[r2SCAN+rVV10 with HSE06 band edges] As2Se3 (arsenic selenide) [C2/m], Re substituting for As, 4i Wyckoff site, 6 Se neighbours, mean distance 2.68 Å (remark: this method missed its lab check on levels): zero phonon line (hole capture at charge -1) = 0.77 eV, relaxation energy (hole capture at charge -1) = 0.34 eV, classical barrier to nonradiative capture (hole capture at charge -1) = 0.13 eV